Calculated properties

- Ba-Pd-Au-Bi compound Ba2Pd6AuBi in R-3: DFT (r2SCAN) C11 126 GPa, C12 65.1 GPa, C13 63.1 GPa, C33 115 GPa, C44 9.7 GPa, C14 -4.4 GPa
- Dy-Co-Al compound Dy6Co2Al in Immm: DFT (r2SCAN) C11 105 GPa, C12 34.7 GPa, C13 37.9 GPa, C22 90.3 GPa, C23 29.3 GPa, C33 96.6 GPa
- α-WP2: DFT (r2SCAN) C11 444 GPa, C12 66.9 GPa, C13 136 GPa, C22 325 GPa, C23 120 GPa, C33 406 GPa
- Sc-Ti-In compound ScTiIn in Cmcm: DFT (r2SCAN) C44 35.0 GPa, C55 75.7 GPa, C66 34.3 GPa
- SnSbBS4 in P21: r2SCAN+rVV10 C44 4.2 GPa, C55 12.0 GPa, C66 9.6 GPa, C15 -4.1 GPa, C25 -0.6 GPa, C35 3.6 GPa
- Mn-Fe compound Mn2Fe5 in P-1: DFT (r2SCAN) C44 104 GPa, C55 69.3 GPa, C66 82.0 GPa, C14 11.4 GPa, C15 25.6 GPa, C16 -29.4 GPa
- Ba-Sr-Al compound BaSr2Al9 in R-3m: DFT (r2SCAN) C11 97.9 GPa, C12 27.1 GPa, C13 34.0 GPa, C33 110 GPa, C44 37.8 GPa, C14 -6.2 GPa
- Y-Ti-Pt compound YTiPt6 in P4/mmm: DFT (r2SCAN) C11 304 GPa, C12 174 GPa, C13 171 GPa, C33 305 GPa, C44 111 GPa, C66 118 GPa
- SrNiIn2 in Cmcm: DFT (r2SCAN) C11 76.8 GPa, C12 56.9 GPa, C13 21.6 GPa, C22 81.7 GPa, C23 47.8 GPa, C33 104 GPa
- Ba-Ni-Bi compound BaNiBi2 in Cmcm: r2SCAN+rVV10 C44 21.7 GPa, C55 27.3 GPa, C66 27.7 GPa
- K2AgF4 in P21/c: DFT (r2SCAN) C44 16.7 GPa, C55 18.5 GPa, C66 13.5 GPa, C15 6.8 GPa, C25 2.0 GPa, C35 7.5 GPa
- GaZn2PN4 in I-4: DFT (r2SCAN) C11 298 GPa, C12 141 GPa, C13 160 GPa, C33 284 GPa, C44 156 GPa, C66 138 GPa